hexagonal HfIrGe (11-20) (P63mc), t_film = 10.6 Å / optB88-vdW (remark: doubtful: it includes the strain energy of another functional's geometry) / surface energy σ 1.50 J m-2
double perovskite LiLa2SbO6 / GAM / computed largest energy gap near the Fermi level 3.447 eV / computed HOMO-LUMO energy gap ΔEHL 3.447 eV
hexagonal Hf3IrAu2Al3 (10-10) (P-62m), t_film = 11.6 Å / DFT-HSE06 / electronic DOS in a window of about ±0.2 eV centered on the Fermi energy 0.331 states/eV per atom
monoclinic Cu2Al2S3Te (C2) / PET-MAD-S 1.6 (machine-learned potential) / average volume per atom 20.3 A^3/atom